DFT results

AgBi2FO3 (P21/m, no. 11), neutral point defect V_{O} (next to 3 Bi), 28-atom simulation cell / HSE06 hybrid DFT / calculated largest energy gap near the Fermi level: 1.564 eV / calculated highest occupied to lowest unoccupied eigenvalue gap: 1.564 eV
Co5RuTa2 (Cmmm, no. 65), point defect Ag_{Ru}, sublattice concentration 1/4 / r2SCAN meta-GGA / substitutional energy: 1.5 eV